{"compound": "Y2ScAlO6", "space_group": "R-3", "method": "r²SCAN", "unit-cell edge length a [Å]": 5.482, "c-axis length [Å]": 13.07}
{"compound": "Co5NiS8", "space_group": "#119", "system": "neutral cobalt vacancy defect (6-fold site), 28-atom supercell", "method": "r²SCAN", "mean outward NN displacement Δr around the defect [Å]": 0.071, "greatest distance moved by any host atom [Å]": 0.128}
{"compound": "ordered Sc0.625In0.375N", "space_group": "#65", "system": "neutral nitrogen vacancy defect (next to 1 In and 5 Sc), 32-atom simulation cell, with respect to the elemental phases", "method": "r²SCAN", "E_f [eV]": 3.67}
{"compound": "TaMo4", "space_group": "#139", "system": "neutral molybdenum-on-tantalum antisite defect, 25-atom supercell", "method": "SOGGA", "density of states within about 0.4 eV of the Fermi energy [states/eV per atom]": 0.531}
{"compound": "PdNi4Cu4", "space_group": "#139", "method": "GGA-PBEsol", "transverse elastic wave velocity in the polycrystal [km s⁻¹]": 2.747, "Debye temperature from elastic wave velocities [K]": 409.1}
{"compound": "BaZnSe2", "space_group": "#84", "method": "PET-OMat-S (machine-learned potential)", "C44 [GPa]": 12.76, "ν_VRH": 0.292, "aggregate compressional wave velocity VP [km s⁻¹]": 3.057, "transverse elastic wave velocity in the polycrystal [km s⁻¹]": 1.656, "Debye temperature from elastic wave velocities [K]": 165.7}
{"compound": "1T-HfTe2", "space_group": "P-3m1", "system": "Zr substituting for Hf, 1 in 9", "method": "HSEsol", "density of states within about 0.4 eV of the Fermi energy [states/eV per atom]": 0.144}
{"compound": "HfCrS2Te2", "space_group": "#10", "system": "nanosheet, thickness 1 layer", "method": "DFT-LDA", "E_vac − EF [eV]": 5.43}